Calculated properties

## Cd$_{4}$ZnSeTe$_{4}$ [Cm], neutral vacancy on the Te sublattice (V$_\text{Te}$) (site 4 of 4), supercell size: 30 atoms, reference: pure elements
MACE-MPA-0 (machine-learned potential) results
ΔE$_{f}$: 2.5 eV

## Hf$_{2}$CSb (11$\bar{2}$0) surface [P6$_{3}$/mmc], t$_{film}$ = 8.4 Å
r2SCAN results
γ$_{surf}$: 1.8 J/m²

## Mg3Gd2Ni2 [Cmmm]
PBEsol results
cell volume per atom: 21 Å3/atom

## RuCoNi$_{2}$Al$_{4}$ [P4/mmm]
PBEsol results
mean density of states in a window of roughly ±0.4 eV centred on E$_{F}$: 0.410 states/eV per atom
DOS spin polarization near E$_{F}$: -2.17 %
largest on-site spin moment: 0.529 μ_B

## BaSrW$_{2}$O$_{8}$ [I$\bar{4}$]
WC results
bulk modulus: 68 GPa

## Hf3Ti2Sb3 [P63/mcm]
PET-OMat-S (machine-learned potential) results
second-order elastic constant C$_{11}$: 163.5 GPa
second-order elastic constant C$_{12}$: 158.9 GPa
second-order elastic constant C$_{13}$: 54.26 GPa
second-order elastic constant C$_{33}$: 240.2 GPa
second-order elastic constant C$_{44}$: -7.82 GPa

## La$_{3}$Zn$_{2}$Al, (110)-oriented film, with a thickness of about 13 Å
optPBE-vdW results
WF: 3.3 eV

## FrRb$_{2}$Au$_{3}$ [P4/mmm], neutral vacancy on the Au sublattice (V$_\text{Au}$) (next to 6 Au, 4 Fr and 4 Rb), periodic cell with 24 atoms
mBEEF results
calculated widest band gap in the vicinity of the Fermi level: 1.215 eV
calculated ε(lowest unoccupied) − ε(highest occupied): 0.000 eV

## Pb$_{3}$CdSnTe$_{5}$ [Cm]
vdW-DF2 results
remark: doubtful: it includes the strain energy of another functional's geometry
enthalpy of formation: -0.3 eV per atom

## WPd$_{3}$Cu$_{2}$ (110) surface [P4/mmm], t$_{film}$ = 7.8 Å
r2SCAN results
average nearest-neighbor distance: 2.591 angstrom
film thickness measured between the outermost atomic centers: 6.045 angstrom
minimum interatomic distance: 2.552 angstrom

## Mn$_{6}$IrCo [P$\bar{6}$m2]
HISS results
mean density of states in a window of roughly ±0.4 eV centred on E$_{F}$: 0.696 states/eV per atom

## alpha-ThSi2-type LaGe$_{2}$, As substitutional on Ge (As$_\text{Ge}$), 1 out of 20
HSE06 results
mean density of states in a window of roughly ±0.4 eV centred on E$_{F}$: 0.362 states/eV per atom

## Ag$_{3}$Br$_{2}$Cl$_{3}$ [Cm]
PBEsol results
enthalpy of formation: -0.4 eV per atom

## In$_{2}$GaAs$_{2}$Sb [Pm]
PBEsol results
calculated ε(lowest unoccupied) − ε(highest occupied): 0.000 eV

## CsRbPdS$_{2}$ [Imm2]
r2SCAN results
hole effective mass m$_{h}$* harmonically averaged over directions: 1.298 m_e

## Cd$_{2}$MgZnSTe$_{3}$ [Cm]
PET-OMat-S (machine-learned potential) results
highest Gamma-point phonon wavenumber of the calculated cell: 269.9 cm⁻¹
E$_{mix}$ (ref. Cd$_{2}$Zn$_{2}$STe$_{3}$ and Cd$_{2}$Mg$_{2}$STe$_{3}$, both P3m1): 2.240 meV per atom

## Ti4NbGa3 [I4/mmm], (100) surface, 6.5 Å film
HSE06 results
calculated band gap E$_{g}$: 0.0 eV

## CoAg (11$\bar{2}$0) surface [P3m1], t$_{film}$ = 4.0 Å
HSE12 results
remark: doubtful: it includes the strain energy of another functional's geometry
γ$_{surf}$: 1.2 J/m²

## K2VBr6 [Fm-3m]
r2SCAN+SOC results
net spin moment: 0.1 μ_B/atom

## TaMo$_{3}$S$_{6}$Se$_{2}$ [P$\bar{6}$m2], I substitutional on Se (I$_\text{Se}$), 1 out of 8
optB88-vdW results
remark: doubtful: it includes the strain energy of another functional's geometry
substitution energy E$_{sub}$: 0.3 eV

## Y$_{6}$PSe$_{3}$S$_{2}$ [C2/m], neutral interstitial N atom (N$_\text{i}$), periodic cell with 36 atoms
OFR2 results
mean density of states in a window of roughly ±0.4 eV centred on E$_{F}$: 0.334 states/eV per atom

## NbNi3 [Pmmn], (001) surface, 4.5 Å film
r2SCAN results
average nearest-neighbor distance: 2.448 angstrom
film thickness measured between the outermost atomic centers: 2.709 angstrom
minimum interatomic distance: 2.433 angstrom

## BaNi$_{4}$Au$_{8}$ [I4/mmm], neutral Ni self-interstitial (Ni$_\text{i}$), periodic cell with 26 atoms
r2SCAN results
mean density of states in a window of roughly ±0.4 eV centred on E$_{F}$: 0.866 states/eV per atom

## Y$_{2}$ZnO$_{4}$ [C2/m], Ti substitutional on Y (Ti$_\text{Y}$) (site 2 of 2), 1 out of 8
r2SCAN+D3(BJ)-ATM results
calculated widest band gap in the vicinity of the Fermi level: 1.781 eV
calculated ε(lowest unoccupied) − ε(highest occupied): 0.505 eV